Computed values

According to r2SCAN+rVV10, Mg2Al2Se5 (space group C2) has a ρ_calc of 3.64 g cm⁻³, an energy above the convex hull of competing phases of 27 meV atom⁻¹ and an E_coh of 3.93 eV atom⁻¹.
At the DFT (r2SCAN) level, MgIrSn4 (space group I4/mcm) shows a ρ_calc of 8.56 g cm⁻³, an energy above the convex hull of competing phases of 88 meV atom⁻¹, an E_coh of 3.79 eV atom⁻¹ and a DOS(EF) of 0.45 per eV per atom.
According to r2SCAN+D3, P4S16 (space group P-1) has a ρ_calc of 2.04 g cm⁻³.
According to DFT (r2SCAN), Tl2HgSnTe4 (space group I-42m) has a ρ_calc of 7.58 g cm⁻³, an energy above the convex hull of competing phases of -6 meV atom⁻¹ and an E_coh of 2.42 eV atom⁻¹.
At the DFT (PBE) level, Na2SiAs2 (space group Ibam) shows a ρ_calc of 3.02 g cm⁻³ and an E_coh of 2.90 eV atom⁻¹.
At the DFT (r2SCAN) level, Li2MnF4 (space group P1) shows a ρ_calc of 3.19 g cm⁻³, an energy above the convex hull of competing phases of 53 meV atom⁻¹ and an E_coh of 4.41 eV atom⁻¹.
According to DFT (PBE), NdAuSn (space group P63mc) has a ρ_calc of 10.02 g cm⁻³, an energy above the convex hull of competing phases of 11 meV atom⁻¹ and a DOS(EF) of 0.17 per eV per atom.
According to r2SCAN+rVV10, LuCuP2Se6 (space group P21) has a ρ_calc of 5.10 g cm⁻³, an energy above the convex hull of competing phases of -4 meV atom⁻¹ and an E_coh of 3.83 eV atom⁻¹.
According to r2SCAN+rVV10, K6MnS4 (space group P63mc) has a ρ_calc of 2.19 g cm⁻³, an energy above the convex hull of competing phases of -18 meV atom⁻¹ and an E_coh of 3.26 eV atom⁻¹.
According to r2SCAN+rVV10, Rb2PdO2 (space group Immm) has a ρ_calc of 5.87 g cm⁻³, an energy above the convex hull of competing phases of -69 meV atom⁻¹ and an E_coh of 3.54 eV atom⁻¹.
At the r2SCAN+U level, manganese(III) oxide (space group R-3) shows a ρ_calc of 5.11 g cm⁻³ and an energy above the convex hull of competing phases of 22 meV atom⁻¹. When Mn2O3 (bixbyite, Ia-3) is measured, the density is 5.02 g/cm³.
At the DFT (r2SCAN) level, GdPt4Pb (space group F-43m) shows a ρ_calc of 16.85 g cm⁻³, an energy above the convex hull of competing phases of 27 meV atom⁻¹, an E_coh of 5.67 eV atom⁻¹ and a DOS(EF) of 0.64 per eV per atom.
At the DFT (PBE) level, Al4O3(AsO4)2 (space group P-1) shows a ρ_calc of 4.12 g cm⁻³, an energy above the convex hull of competing phases of 70 meV atom⁻¹ and an E_coh of 5.38 eV atom⁻¹.
At the r2SCAN+D4 level, Ir2TeBr5 (space group P-1) shows a ρ_calc of 7.21 g cm⁻³.
At the r2SCAN+U level, Mg2Cr(PO4)2 (space group P-1) shows a ρ_calc of 3.29 g cm⁻³ and an energy above the convex hull of competing phases of 9 meV atom⁻¹.
According to DFT (r2SCAN), LaGdPb (space group P63/mmc) has a ρ_calc of 8.72 g cm⁻³, an energy above the convex hull of competing phases of 36 meV atom⁻¹, an E_coh of 4.21 eV atom⁻¹ and a DOS(EF) of 0.36 per eV per atom.